DFT results

According to r2SCAN, an In atom (bonded to 5 O and 1 H; to 6 O without the defect; 2.00 Å from the defect) at interstitial H (charge -1; as H on metal; nearest metals In at 2.0 Å, In at 2.0 Å, Zn at 2.4 Å, Zn at 2.9 Å and In at 3.1 Å) in InGaZnO4 (amorphous, low density, 5.53 g/cm³) (remark: not checked against measurements; a learned potential made the glass; usually not the lowest form at this charge; without the cell's charged background, about 0.2 eV higher per unit of positive charge; with the core hole its sign may differ) has an initial-state In 1s binding energy relative to the average for indium in the defect-free film of 0.04 eV and an initial-state ΔBE(In 1s) vs. the same atom without the defect of -0.33 eV.